DFT results

At the DFT-r2SCAN level, BaPd2Au (space group R-3m) shows a lattice constant a of 4.668 Å, a lattice constant c of 15.71 Å, a density of 9.194 g/cm³, a mean distance to the nearest neighbour of 2.781 Å and a shortest distance between two atoms of 2.718 Å. According to DFT-r2SCAN, the V5Pd7(100) surface (space group C2/m) (12.2 Å film) has a surface energy of 2.2 J/m². According to DFT-PBEsol, Ni5Hg (space group Cmmm) has a lattice constant a of 3.632 Å, a lattice constant b of 10.79 Å, a lattice constant c of 3.623 Å, a mean distance to the nearest neighbour of 2.465 Å and a mean distance from Hg to its 12 nearest neighbours of 2.605 Å. At the r2SCAN+rVV10 level, the PtNi2CuAl4(110) surface (space group P4mm) (4.1 Å film) shows a density of states within about 0.2 eV of the Fermi level of 0.371 states/eV per atom. According to DFT-PBEsol, CaNb2O6 (space group C2/m) has an electron effective mass of 1.17 electron masses. At the HISS+SOC level, the MgIrZn2(100) surface (space group I4/mmm) (7.6 Å film) (remark: doubtful: it includes the strain energy of another functional's geometry) shows a surface energy of 1.6 J/m². According to r2SCAN+SOC, the BaMgAu2Ga(100) surface (space group I-4m2) (4.4 Å film) (remark: doubtful: it includes the strain energy of another functional's geometry) has a surface energy of 0.8 J/m². At the DFT-r2SCAN level, Yb9Si13Ge2 (space group R3) (far pair) shows an interaction energy of the pair (negative for attraction) of -0.011 eV. At the r2SCAN+D4+SOC level, the HgZnSeTe(11-20) surface (space group P3m1) (8.6 Å film) (remark: doubtful: it includes the strain energy of another functional's geometry) shows a surface energy of 0.2 J/m². At the DFT-r2SCAN level, the N_O defect (5-fold site) in Rb3FeO3 (space group C2/m) (1 in 12) shows a substitution energy of 4.0 eV. According to HISS+SOC, the (100) surface of BaMgAuGa2 (space group Imm2) (6.7 Å film) (remark: doubtful) has a density of states within about 0.2 eV of the Fermi level of 0.474 states/eV per atom. According to PET-OMat-S (machine-learned potential), the MnRu5Al4(110) surface (space group P4/mmm) (6.3 Å film) has a surface energy of 2.2 J/m².